formula; symmetry; case; functional; remark; ΔE_sub [eV]
ordered Si0.5Ge0.25Sn0.25; P2/m; In atom occupying a Si lattice site (In_{Si}) (next to 1 Ge and 3 Si), 1 of 16 replaced; r2SCAN+SOC; -; -0.3
Sn3Se4; -; Ga atom occupying a Sn lattice site (Ga_{Sn}) (site 1 of 2) in a sheet, 1 of 12 replaced; hybrid DFT (HSE06); doubtful: it includes the strain energy of another functional's geometry; -0.8
B5N3As2; Cm; Te substituting for As (site 1 of 2), 1 in 6; OFR2; doubtful: it includes the strain energy of another functional's geometry; 4.1
tetragonal lanthanum vanadate; I41/amd; Sb atom occupying a vanadium lattice site (Sb_{V}), 1 of 6 replaced; DFT (PBEsol); doubtful: two programs disagree under PBEsol; 5.0
ordered Sc0.4Al0.6N; Imm2; P atom occupying a N lattice site (P_{N}) (next to 4 Al), 1 of 25 replaced; DFT (PBEsol); -; 2.8
In4Ga2PAs5; Pmm2; Sb atom occupying an As lattice site (Sb_{As}) (site 3 of 5), 1 of 10 replaced; r2SCAN+SOC; doubtful: it includes the strain energy of another functional's geometry; 0.6
CaIrInGa2Al; Pmma; Na atom occupying a Ca lattice site (Na_{Ca}), 1 of 4 replaced; hybrid DFT (HSE06); doubtful: it includes the strain energy of another functional's geometry; 1.4
Mo2GaC MAX phase; P63/mmc; Ta substituting for Mo, 1 in 16; hybrid DFT (HSE06); -; -0.9
Pt4Cu3Al; C2/m; Co atom occupying a Pt lattice site (Co_{Pt}), 1 of 16 replaced; DFT (PBEsol); -; 1.2
chalcopyrite magnesium germanium arsenide; -; Se atom occupying a Ge lattice site (Se_{Ge}), 1 of 8 replaced; hybrid DFT (HSE06); doubtful: it includes the strain energy of another functional's geometry; 2.2
Zn6S3Se2Te; Cm; P substituting for S (site 2 of 3), 1 in 9; OFR2; doubtful: it includes the strain energy of another functional's geometry; 2.0
fluorite-type platinum dialuminide; Fm-3m; Ti atom occupying a Pt lattice site (Ti_{Pt}), 1 of 8 replaced; SCAN; doubtful: it includes the strain energy of another functional's geometry; 5.6